Ni6InSn5 [R32]
functional: MACE-MPA-0 (machine-learned potential)
polycrystalline shear modulus in the Voigt-Reuss-Hill approximation: 38.10 GPa
polycrystalline Young's modulus (Hill): 101.2 GPa
highest phonon frequency at q = 0 for the cell used in the calculation: 221.6 cm-1
excess enthalpy over a mechanical mixture of P63/mmc NiSn and P63/mmc NiIn: -1.581 meV atom⁻¹
Poisson's ratio νH in the Hill approximation: 0.328
longitudinal wave speed cL in a polycrystal: 4.240 km/s

BaAgSi [P63/mmc]
functional: r²SCAN+SOC
formation energy: -0.34 eV atom⁻¹

BaMgO2 [P4/nmm]
functional: AM05
electron band mass: 0.52 m_e

In2TeS [Pmn21], uniaxial [001] strain of +1%
functional: PET-OMat-S (machine-learned potential)
cell volume per atom: 31.0 Å³/atom

Ca2ZnNSb [P4/mmm]
functional: DFT-HSE06
DOS within ~0.2 eV of EF: 0.060 states/eV per atom
polycrystalline shear modulus in the Voigt-Reuss-Hill approximation: 50.08 GPa
polycrystalline Young's modulus (Hill): 121.0 GPa
C11: 126.4 GPa
C12: 18.07 GPa
C13: 50.91 GPa

TaTi3CN3 [P4mm]
functional: DFT-r2SCAN
formation energy: -1.55 eV atom⁻¹

Mg2CdHg2Te5 [R3m]
functional: DFT-PBEsol
harmonic mean of the directional hole effective masses: 0.129 m_e

Rb2LiBi [Cmcm]
functional: DFT-HSE06
cell volume per atom: 41.6 Å³/atom